Calculated properties

Compound & System & Functional & Remark & Energy relative to the mean of the two neighbouring charge states (positive if this form is never stable) [eV] \\
\hline
In-Zn-O in the amorphous phase (In:Zn at. ratio 2:1) & O vacancy with one H 3.6 Å away (charge 0; as H on metal; the missing O was bonded to 3 In; the metals nearest to the vacant site are In at 2.0 Å, In at 2.0 Å, In at 2.7 Å, In at 3.4 Å and In at 3.5 Å) & HSE06 & not checked against measurements; a learned potential made the glass; it may ionize in a larger cell & 1.82 \\
In-Ga-O in the amorphous phase (In:Ga at. ratio 1:5) & O vacancy with one H 3.0 Å away (charge 0; as H on metal; the missing O was bonded to 3 Ga; the metals nearest to the vacant site are Ga at 1.6 Å, Ga at 1.8 Å, Ga at 2.2 Å, Ga at 3.5 Å and Ga at 3.5 Å) & HSE06 & not checked against measurements; a learned potential made the glass & 0.90 \\